Calculated properties

| Formula | Space group | System | Theory | Remark | Result |
|---|---|---|---|---|---|
| amorphous In-Zn oxide (In:Zn = 1:2) | - | O atom (bonded to 1 In and 3 Zn; 3.24 Å from the defect) at an O vacancy (charge +2; the missing O was bonded to 1 In and 3 Zn; nearest metals Zn at 1.8 Å, In at 2.5 Å, Zn at 2.5 Å, Zn at 2.6 Å and In at 3.3 Å) | HSE06 on r²SCAN geometries | such values missed their lab check; a learned potential made the glass; includes a lasting rearrangement of the glass | electric quadrupole coupling constant C_Q of the O-17 nucleus 3.28 MHz |
| gas-phase dissociation Cu(dmap)⁺ → Cu + dmap⁺ (rearranged) | - | dmap: 1-dimethylamino-2-propoxo | ωB97M-V//ωB97X-D3(BJ) | not checked against measurements | energy change on dissociation at 0 K 0.37 eV |
| monoclinic ZrO2 | - | zirconium-site palladium, overall spin moment 1 μB when the defect charge is +1, 0 μB when it is 0 | HSE06 | the same atoms are lower as another defect; the host itself traps this carrier about as well | trap level E_t − E_v (+1/0) 0.65 eV; trap depth E_c − E_t (+1/0) 4.64 eV |
| silanol-terminated alpha-cristobalite SiO2 (101) surface, 4.9 OH nm⁻², all single silanols | - | etch step (*CH2)(*O)2SiF + HF(g) + NH3(g) → (*O)2SiF2 + *CH3 + NH3(g) (HF breaking the Si-C back bond, with NH3 as the proton's relay; CH2 in place of one of the site's O neighbours), surface area of 1.63 nm² per cell | HSE06-D3(BJ)//r²SCAN+rVV10 | not checked against measurements | initial-state coadsorption energy E_coads for both molecules (negative values indicate binding) -1.49 eV; reaction energy from the separated reactants to the separated products -0.41 eV; E(adsorbed products) − E(separated reactants) -0.99 eV; E_des of the gaseous product 0.58 eV |
| In2O3 in the amorphous state | - | reaction In-O + NH3 → In-NH2 + H-O of one molecule with one In-O bond, one representative scissile bond (2.16 Å), attacked In centre bound to 6 O, leaving-group O bound to 4 In at 100°, 110° and 127° to the scissile bond | r²SCAN on r²SCAN+rVV10 geometries | the same calculation in r2SCAN+rVV10 missed its lab check on reaction energies; a learned potential made the glass; other bonds change too; the search is unsure in glasses with a metal | reaction energy ΔE referenced to the isolated molecule and the bare glass, negative if favorable 2.22 eV |
| CH3CH(CH3)NH2* → CH3CH(CH3)NH* + H* on Al/Cu-terminated θ-CuAl2(101) | - | - | RPBE//rev-vdW-DF2 | - | barrier height from the adsorbed reactant to the transition state 1.17 eV; transition-state energy referenced to the vapour-phase reactant 0.66 eV |
| adsorbate-free Mo (110) facet | - | N atom (in C8H20N2Si; bonded to 2 C and Si) of reacted SiH2(NEt2)2 (split into C8H21N2Si (on Mo) and H (on Mo)), adsorbate coverage of 0.65 per nm² | r²SCAN+rVV10 | other products may be lower | N-C bond distance 1.46 Å; N-Si bond distance 1.72 Å; Δz above the uppermost heavy atom of the adsorbate-free surface 3.6 Å |
| reaction Ru(Me-amd)2(CO)2* + O* → Ru(Me-amd)2(CO)* + CO2* on Ru(0001) | - | Me-amd: N,N'-dimethylacetamidinate | rev-vdW-DF2 | this method puts whole depositions too far uphill | energy of reaction with all species adsorbed separately 1.05 eV |
| reaction Cr(OAc)3(g) → Cr(OAc)2(g) + OAc(g) | - | - | ωB97M-V//ωB97X-D3(BJ) | not checked against measurements | dissociation energy at 0 K 3.62 eV |
| 4H-SiC | P63mc | Ga on Si's site next to vanadium (V, which isn't a vacancy) on Si's site, 4H polytype, charge -1, spin 1/2, on the hexagonal site of Si and the quasi-cubic site of Si, about Cs symmetry, nucleus: Si with 4 C at 1.86 to 1.89 Å, 3.1 Å from the atom with the most spin, mean of 4 alike | HSE06 | the isotropic part lacks core polarization | ²⁹Si isotropic hyperfine coupling constant -26.3 MHz; A_dip(²⁹Si) (A∥ = A_iso + 2A_dip) -1.56 MHz |
| amorphous oxide of In and Ga in the atomic ratio 2:1 | - | O atom (bonded to 3 In and 1 Ga; 2.78 Å from the defect) at an O vacancy holding two H (charge 0; as two H on metals; the missing O was bonded to 1 In and 2 Ga; nearest metals Ga at 1.9 Å, Ga at 2.0 Å, In at 2.5 Å, In at 3.1 Å and In at 3.3 Å) | r2SCAN | such values missed their lab check; a learned potential made the glass | electric quadrupole coupling constant C_Q of the O-17 nucleus 2.66 MHz; EFG asymmetry parameter η 0.63 |
| amorphous In-Zn oxide (In:Zn = 1:5) | - | O atom (bonded to 1 In and 3 Zn; 3.22 Å from the defect) at an O vacancy holding one H (charge +1; as H on metal; the missing O was bonded to 4 Zn; nearest metals Zn at 1.9 Å, Zn at 2.0 Å, Zn at 2.1 Å, Zn at 3.1 Å and Zn at 3.1 Å) | r2SCAN | such values missed their lab check; a learned potential made the glass | electric quadrupole coupling constant C_Q of the O-17 nucleus -1.63 MHz; EFG asymmetry parameter η 0.76 |
| MoO2Cl2 adsorbed on a fluorinated MgO(111) surface with 13.1 F per nm² in bridging sites | - | non-dissociative adsorption, θ = 1.09 nm⁻² | r²SCAN+rVV10 | - | closest-contact distance between adsorbate Mo and surface F atoms not bonded to each other 3.28 Å; maximum adsorption-induced Mo–O bond length change 0.003 Å; maximum adsorption-induced Mo–Cl bond length change 0.000 Å |
| gaseous Zr(NEtMe)2 | - | name: bis(ethylmethylamido)zirconium | binary-encounter-Bethe (BEB) theory on G0W0 levels//ωB97X-D3(BJ) | not checked against measurements; a ground state's spin is unsure; spin-contaminated | electron-impact TICS at 8 eV 1.68 Å²; electron-impact TICS at 10 eV 3.34 Å²; electron-impact TICS at 12 eV 5.04 Å²; electron-impact TICS at 15 eV 8.23 Å²; electron-impact TICS at 20 eV 14.6 Å²; electron-impact TICS at 30 eV 23.1 Å² |
| bare NiSi (010) substrate (Pnma axes, b < a, c) | - | C atom (bonded to H and 2 C) of intact adsorbed Ru(EtCp)2, adsorbate coverage of 0.44 per nm² | r²SCAN+rVV10 | the thin slab distorts; the surface is metastable, as it has a lower form; partly dissociated, with a bond stretched by over 18% | C-H bond distance 1.08 Å; shortest C–C bond 1.37 Å; length of the longest carbon–carbon bond 1.43 Å; Δz above the uppermost heavy atom of the adsorbate-free surface 3.1 Å |
| clean rutile TiO2(110) | - | ordered monolayer of the alcohol C18H38O (R-OH → RO* + H*, R = octadecyl, H* on a surface anion), grafting density 5.23 molecules/nm², 2 per simulation cell | rev-vdW-DF2 | sensitive to the slab's thickness; not every molecule is bonded to the surface; protons moved, so the layer isn't quite the equation's product | number of gauche defects in the tails 0 per cell; average number of bonds formed with the substrate 0.5 per molecule; bond length between the molecule's anchoring O atom and the substrate Ti 1.85 Å |
| the reaction CHCCCHO* → CHCCCH* + O* on Ir(100) | - | - | harmonic transition-state theory on optB88-vdW//rev-vdW-DF2 | the same calculation in rev-vdW-DF2 missed its lab check on barriers | log10 k_f(200 °C) in s⁻¹ 2.0; log10 k_f(300 °C) in s⁻¹ 4.0; log10 k_f(400 °C) in s⁻¹ 5.3; log10 k_b (s⁻¹ per site, unit coverages) at 300 °C -0.1 |
| Ge dangling bond (backed by three O) with P in place of the Ge near the interface of GeO2 on Ge(001) | - | at a depth of 3.6 Å in amorphous GeO2 from interface 2 | HISS | one site in one model; a nearby site is lower; a lower state of another sort isn't counted; not checked against measurements | passivation reaction energy (negative if exothermic) exchanging atoms with black P and Ge (Fermi level at mid-gap of Ge) -1.74 eV |
| ZnO(10-10) (wurtzite), hydroxylated, with 3.0 terminal OH/nm², 3.0 bridging OH/nm² and 3.0 H2O/nm² | - | C atom (in C9H21O3Ti; bonded to 3 H and C; one of 6 alike) of the adsorbed product of the step O-H* + Ti(OiPr)4 → O-Ti(OiPr)3* + iPrOH, adsorbate coverage of 0.75 per nm² | r²SCAN+rVV10 | the product may have lower forms | C-H bond distance 1.09 Å; internuclear distance of the carbon-carbon bond 1.52 Å; Δz above the uppermost heavy atom of the adsorbate-free surface 4.3 Å |
| baddeleyite-type HfO2 | - | defect pair of hafnium-site lutetium and hafnium-site lutetium, μ_tot(q = 0) = 0 μB, μ_tot(q = -1) = 1 μB, q = -1 in a metastable atomic configuration | HSE06 | one charge is never the lowest (negative U); one vibration describes it poorly; such values missed their lab check | ħω_eff, charge state q = 0, along the 0/-1 configuration coordinate 57 meV; Huang–Rhys factor S for relaxation in charge state -1 from the geometry of charge state 0 110; ħω_eff, charge state q = -1, along the 0/-1 configuration coordinate 38 meV |
| vapor-phase abstraction reaction of Sn(CH3)4 with chlorine atoms producing Sn(CH2)(CH3)3 and HCl | - | - | r²SCAN-D4//ωB97X-D3(BJ) | the same calculation in ωB97M-V missed its lab check on activation energies; the saddle lies below the separated products | 298 K activation enthalpy for the doublet channel measured from the separated-reactant asymptote -49.5 kJ mol⁻¹ |
| amorphous phase of In-Ga-Zn-O with 1:4:1 cation stoichiometry | - | Ga atom (bonded to 4 O; 3.98 Å from the defect) at an O vacancy (charge 0; the missing O was bonded to 2 Ga and 1 Zn; nearest metals Ga at 1.5 Å, Ga at 1.6 Å, Zn at 2.2 Å, Zn at 3.6 Å and Zn at 3.6 Å) | r2SCAN | such values missed their lab check; a learned potential made the glass | ⁷¹Ga quadrupole coupling constant (C_Q) -26.1 MHz; EFG asymmetry parameter η 0.55 |
| zirconium impurity at the CSL Σ3 (112)[1-10] symmetric tilt boundary in face-centred cubic rhodium | - | Rh substitutional site, 0.5 Å off the boundary plane, 1 solute/0.71 nm² | r2SCAN | this method missed its lab check | ΔE_seg (bulk Rh substitutional reference, negative = exothermic segregation) -0.07 eV |
| amorphous oxide of In and Ga in the atomic ratio 1:2 | - | O atom (bonded to 1 In and 2 Ga; 3.25 Å from the defect) at an O vacancy holding one H (charge +1; as H on metal; the missing O was bonded to 3 In and 1 Ga; nearest metals Ga at 1.9 Å, In at 2.1 Å, In at 2.3 Å, In at 2.7 Å and In at 3.6 Å) | r2SCAN | such values missed their lab check; a learned potential made the glass | electric quadrupole coupling constant C_Q of the O-17 nucleus 4.48 MHz; EFG asymmetry parameter η 0.14 |